Simulation summary

Mo$_2$NbSe$_8$W (No. 25), ε$_{biax}$ = -1.5% in the (010) plane; r²SCAN+D3(BJ); DOS within ~0.4 eV of E$_F$ 0.313 states/eV per atom; strain energy 6.524 meV atom⁻¹; mean in-plane stress σ$_∥$ (positive = tensile) -3.482 GPa
C$_2$GeTi$_3$ MAX phase; DFT-LDA; DOS within ~0.4 eV of E$_F$ 0.299 states/eV per atom
HfV4C3 (P63/mmc), +2% uniaxial strain along [0001], other dimensions held; DFT (PBEsol); DOS within ~0.4 eV of E$_F$ 0.698 states/eV per atom; strain energy 4.917 meV atom⁻¹; uniaxial stress (tension positive) 7.052 GPa
WTiC2 (P3m1); DFT (PBEsol); DOS within ~0.4 eV of E$_F$ 0.524 states/eV per atom
Ga$_3$GeTe$_7$Y (No. 156); r²SCAN+rVV10; DOS within ~0.4 eV of E$_F$ 0.314 states/eV per atom
MoNb$_3$O$_8$ (No. 65), -3% biaxial strain parallel to (100), zero out-of-plane strain; DFT (PBEsol); DOS within ~0.4 eV of E$_F$ 0.444 states/eV per atom; spin polarisation of the electronic states near the Fermi level 0.61 %; maximum site-projected spin moment 0.443 Bohr magnetons
AlMn (No. 221); RPBE (remark: not the ground state; doubtful); DOS within ~0.4 eV of E$_F$ 1.388 states/eV per atom
Au$_2$Se$_4$SnZn (No. 40); DFT (PBEsol); DOS within ~0.4 eV of E$_F$ 0.380 states/eV per atom; energy per atom referenced to the I-4 atomic arrangement 41.32 meV atom⁻¹
Al$_2$FeLa$_3$O$_9$ (No. 164), sheared by +1.8% between the [1-100] and [11-20] axes; DFT (PBE) (remark: doubtful); DOS within ~0.4 eV of E$_F$ 0.363 states/eV per atom; spin polarisation of the electronic states near the Fermi level -31.62 %
Sn2S2SeTe (P3m1), -1% uniaxial strain along [0001]; r²SCAN+D3(BJ); DOS within ~0.4 eV of E$_F$ 0.217 states/eV per atom
Cu$_{10}$KY (No. 191); WC; DOS within ~0.4 eV of E$_F$ 0.409 states/eV per atom
W3MoSi8 (C2/m), +1.5% biaxial strain in the (010) plane; DFT (PBE); DOS within ~0.4 eV of E$_F$ 0.139 states/eV per atom
NbMoS4 (P-3m1), -1.6% biaxial strain in the (0001) plane; r²SCAN+D3(BJ) (remark: doubtful: the average over energy may be far from the value at the Fermi level itself, and can even change the other way); DOS within ~0.4 eV of E$_F$ 0.337 states/eV per atom
C$_3$N$_3$Ru$_2$Ta$_4$ (No. 189), ε$_{biax}$ = -3% in the (10-10) plane; DFT (PBE); DOS within ~0.4 eV of E$_F$ 0.520 states/eV per atom; strain energy 42.43 meV atom⁻¹; mean in-plane stress σ$_∥$ (positive = tensile) -22.12 GPa
NaYPd10 (P6/mmm); DFT (PBE); DOS within ~0.4 eV of E$_F$ 0.878 states/eV per atom
MoC (P3m1), +1.5% biaxial strain in the (0001) plane; DFT (r2SCAN) (remark: doubtful: the average over energy may be far from the value at the Fermi level itself, and can even change the other way); DOS within ~0.4 eV of E$_F$ 0.412 states/eV per atom
C$_2$Ge$_4$Si$_3$Sn$_3$ (No. 25), ε$_{biax}$ = -1% in the (100) plane; DFT (PBEsol); DOS within ~0.4 eV of E$_F$ 0.141 states/eV per atom; strain energy 1.076 meV atom⁻¹; mean in-plane stress σ$_∥$ (positive = tensile) -0.921 GPa
Ti8CN7 (Cmmm), +3% biaxial strain in the (001) plane, other dimensions held; DFT (r2SCAN); DOS within ~0.4 eV of E$_F$ 0.421 states/eV per atom; strain energy 34.87 meV atom⁻¹; mean in-plane stress σ$_∥$ (positive = tensile) 18.25 GPa
Nb$_2$Se$_7$TeW$_2$ (No. 8); DFT-LDA (remark: doubtful); DOS within ~0.4 eV of E$_F$ 0.471 states/eV per atom
HfSi$_8$Ti$_3$Zr$_4$ (No. 6), ε$_{biax}$ = -0.75% in the (001) plane; WC; DOS within ~0.4 eV of E$_F$ 0.356 states/eV per atom
thorium dodecaboride (ThB$_{12}$) (No. 225), ε$_{biax}$ = -1.2% in the (111) plane; DFT (r2SCAN); DOS within ~0.4 eV of E$_F$ 0.121 states/eV per atom; strain energy 4.844 meV atom⁻¹; mean in-plane stress σ$_∥$ (positive = tensile) -7.835 GPa
vanadium(IV) oxide(B) (No. 12), ε$_{biax}$ = +2% in the (100) plane; DFT (r2SCAN); DOS within ~0.4 eV of E$_F$ 0.369 states/eV per atom; spin polarisation of the electronic states near the Fermi level 99.98 %; maximum site-projected spin moment 0.980 Bohr magnetons
FeNi$_3$S$_8$ (No. 148); DFT (PBE); DOS within ~0.4 eV of E$_F$ 0.695 states/eV per atom
Ge$_3$Pt$_8$Si$_5$ (No. 8); DFT (PBE); DOS within ~0.4 eV of E$_F$ 0.249 states/eV per atom
PtS2 (Pa-3); GFN1-xTB (tight binding); DOS within ~0.4 eV of E$_F$ 0.537 states/eV per atom; energy difference ΔE with respect to the octahedral 1T phase -174.5 meV atom⁻¹
Al$_{10}$MoW (No. 149), +1.5% [1-100] uniaxial strain, lateral dimensions fixed; DFT (r2SCAN); DOS within ~0.4 eV of E$_F$ 0.171 states/eV per atom; strain energy 2.722 meV atom⁻¹; uniaxial stress (tension positive) 3.804 GPa
CGe$_5$Si$_4$Zr$_2$ (No. 156); DFT (PBEsol); DOS within ~0.4 eV of E$_F$ 0.598 states/eV per atom
C$_8$Ta$_7$Zr (No. 10), pressure: 5 GPa; DFT (r2SCAN); DOS within ~0.4 eV of E$_F$ 0.296 states/eV per atom
CN$_2$NbTaV (No. 38), ε$_{biax}$ = -1.5% in the (010) plane; SCAN; DOS within ~0.4 eV of E$_F$ 0.297 states/eV per atom
Hg$_3$InNa$_8$Pb$_4$ (No. 187); PBEsol+D3(BJ); DOS within ~0.4 eV of E$_F$ 0.302 states/eV per atom
TaRu11 (R32); DFT (PBEsol); DOS within ~0.4 eV of E$_F$ 0.938 states/eV per atom
Pt2SSe3 (C2/m); PBE+D3(BJ); DOS within ~0.4 eV of E$_F$ 0.216 states/eV per atom; energy per atom referenced to the Pm atomic arrangement 0.786 meV atom⁻¹